Computed values

Within HSE06 hybrid DFT, tetragonal TeOBr4 (space group I4/m) is found to have an electron effective mass of 0.57 mₑ.

Within B3PW91, monoclinic Hg3Pb2S2Te3 (space group Cm) is found to have a calculated band gap of 1.69 eV.

Within r2SCAN meta-GGA, orthorhombic Ta6CrOsRu4 (space group Immm) (pressurized to 1.5 GPa) is found to have a volume per atom of 15.5 Å³ per atom.

tetragonal Ti5WFe4 (space group P4/mmm) (pressurized to 4 GPa) was studied in MACE-MPA-0 (machine-learned potential), where its elastic stiffness c44 equals 80.66 GPa, its Poisson's ratio from the Hill-averaged bulk and shear moduli equals 0.326, its longitudinal wave velocity of the polycrystalline aggregate equals 6.228 km s⁻¹, its transverse sound velocity vt of the polycrystalline aggregate equals 3.167 km s⁻¹ and its Debye temperature ΘD from the average sound velocity equals 445.6 K.

Within EAM (force field), orthorhombic Au3Al5 (space group Pmmm) is found to have a volume per atom of 16.9 Å³ per atom.

Within DFT (PBEsol), tetragonal Ba5Mg (space group P4/mmm) is found to have a formation enthalpy of 0.00 eV atom⁻¹.

Within vdW-DF3-opt2, rhombohedral Ni2CuIn4 (space group R-3m) is found to have a calculated band gap of 0.00 eV.

Within r²SCAN+D3(BJ), monoclinic Ga2SeS (space group Cm) (uniaxial strain ∥ [100]: -2%) is found to have a volume per atom of 23.6 Å³ per atom.